Computed values

C (Fd$\bar{3}$m), substitutional oxygen next to substitutional magnesium, Cs-symmetric defect, net charge -2 by r²SCAN => average O–C bond length over 2 bonds to the defect O 1.374 Å, total spin moment m$_{spin}$ 0 μB